Calculated properties

At the r²SCAN level, a neutral Au interstitial in BaAuAgGe2 (I-4m2) (25-atom cell) shows a density of states within about 0.4 eV of the Fermi level of 0.340 states/eV per atom.
According to LAK, the Ta<sub>W</sub> (q = 0) defect (next to 4 Ta, 1 V and 9 W) in tetragonal TaVW<sub>4</sub> (P4/mmm) (24 atoms per supercell) has a density of states within about 0.4 eV of the Fermi level of 0.566 states/eV per atom.
At the OFR2 level, the Ni<sub>Ru</sub> (q = 0) defect (next to 9 Al, 1 Ni and 4 Ru) in orthorhombic Ru<sub>2</sub>NiAgAl<sub>6</sub> (Amm2) (30 atoms per supercell) shows a density of states within about 0.4 eV of the Fermi level of 0.292 states/eV per atom.
At the GGA-PBEsol level, W substituting for Bi (site 2 of 2) in monoclinic BaBiO3 (C2/m) (1 in 6) shows a density of states within about 0.4 eV of the Fermi level of 0.098 states/eV per atom.
At the r2SCAN+SOC level, the Sc<sub>i</sub> (q = 0) defect in tetragonal ScHfSb (P4/nmm) (24 atoms per supercell) shows a density of states within about 0.4 eV of the Fermi level of 0.787 states/eV per atom.
At the HSEsol level, Hg substituting for Zn (next to 2 Ge and 1 Zn) in La2Zn3Ge (Pmm2) (1 in 12) shows a density of states within about 0.4 eV of the Fermi level of 0.618 states/eV per atom.
At the HSE level, hexagonal BaAu<sub>4</sub>In<sub>6</sub> (P-6m2) (remark: doubtful) shows a density of states within about 0.4 eV of the Fermi level of 0.348 states/eV per atom.
According to GGA-PBEsol, the Pb<sub>Al</sub> defect (site 1 of 3) in tetragonal Ni<sub>4</sub>AuAl<sub>3</sub> (P4/mmm) (1 out of 12) has a density of states within about 0.4 eV of the Fermi level of 0.491 states/eV per atom.
At the GGA-PBEsol level, the Tl<sub>Al</sub> defect in tetragonal YGaAl<sub>2</sub> (P4/mmm) (1 out of 16) shows a density of states within about 0.4 eV of the Fermi level of 0.347 states/eV per atom.
At the vdW-DF2 level, the Pt<sub>Cu</sub> defect in cubic ScAgCuIn (F-43m) (1 out of 8) shows a density of states within about 0.4 eV of the Fermi level of 0.421 states/eV per atom.
At the HSE level, Zn2InSiAs4 (Fmm2) shows a density of states within about 0.4 eV of the Fermi level of 0.335 states/eV per atom.
At the r2SCAN+D3(BJ)-ATM+SOC level, trigonal TaNbMo<sub>5</sub>P<sub>7</sub> (P3m1) shows a density of states within about 0.4 eV of the Fermi level of 0.414 states/eV per atom.